{"formula": "HgIn2Se3", "sg": "R3m", "xc": "r2SCAN+rVV10", "theoretical density [g cm⁻³]": 6.25, "energy above the lowest-energy combination of other phases [meV/atom]": 127, "atomisation energy per atom [eV atom⁻¹]": 2.79}
{"formula": "PtTe2", "sg": "P-3m1", "xc": "r2SCAN+D4", "theoretical density [g cm⁻³]": 9.91, "energy above the lowest-energy combination of other phases [meV/atom]": -81, "electronic DOS g(EF) [per eV per atom]": 0.40, "experimental value": "density = 9.8 g/cm³ (CdI2 type, single crystal, slightly Pt-deficient, trace S, hydrostatic weighing)"}
{"formula": "ThCo2Ni3", "sg": "Cmmm", "xc": "r²SCAN", "theoretical density [g cm⁻³]": 10.45, "energy above the lowest-energy combination of other phases [meV/atom]": 18, "atomisation energy per atom [eV atom⁻¹]": 5.13, "electronic DOS g(EF) [per eV per atom]": 0.81}
{"formula": "ScTi2W", "sg": "Fm-3m", "xc": "r²SCAN", "theoretical density [g cm⁻³]": 7.57, "energy above the lowest-energy combination of other phases [meV/atom]": 164, "atomisation energy per atom [eV atom⁻¹]": 5.20, "electronic DOS g(EF) [per eV per atom]": 1.02}